Formula, Case, Theory, Remark, Result
hydrogen-covered silicon (001)-2×1 surface containing nonrebonded SB steps, "reaction Si3H8(g) + H* → SiH3* + Si2H6(g) (exchange with a surface group; the molecule's Si atom gives one of its own H atoms to the leaving group, and takes the surface's) at a surface Si atom at a step's edge, periodic surface cell, 4.73 nm²", transition-state theory on ωB97M-V//r2SCAN+rVV10, not checked against measurements, "log10 of the rate of crossing the barrier in s⁻¹ (from the gas at 1 Torr, per free site, 400 °C) -8.1; log10 of the rate of crossing the barrier in s⁻¹ (from the gas at 1 Torr, per free site, 600 °C) -5.9; log10 of the rate of crossing the barrier in s⁻¹ (from the gas at 1 Torr, per free site, 800 °C) -4.5; log10 of the rate of crossing the barrier in s⁻¹ (from the gas at 1 Torr, per free site, 1000 °C) -3.5; log10 of the rate constant of crossing the barrier in s⁻¹ (from the adsorbed state, 400 °C) 0.2; log10 of the rate constant of crossing the barrier in s⁻¹ (from the adsorbed state, 600 °C) 3.0"
"amorphous Si2N2O with 1.7 NH2, 3.4 OH and 3.4 NH per nm²", "reaction O-H* + MoF6 → O-MoF5* + HF, 1.18 nm² cell, gas at 10 Pa", transition-state theory on HSE06-D3(BJ)//r2SCAN+rVV10, not checked against measurements; its edge-sharing tetrahedra may be unusually reactive; one patch of a glass that a learned potential made; the slab has a lower form, Arrhenius activation energy of desorption of the gaseous product (250 °C) 0.44 eV; log10 of the rate constant of desorption of the gaseous product in s⁻¹ (250 °C) 11.6